Simulation summary

When AgNdBaS3 in Cmcm (element: Ag, temperature: 600, vacancies: 0) is calculated with PET-OMat corrected by r²SCAN+rVV10, by classical dynamics (remark: an upper limit), the log Dtr (or upper bound) for Ag in the ideal lattice at T = 600 K is -8.23 log₁₀ of cm²/s and the log₁₀ of the MD-simulated 600 K Ag ionic conductivity σ (defect-free lattice, DFT-corrected machine-learning potential, may be an upper limit) is -3.93 S/cm.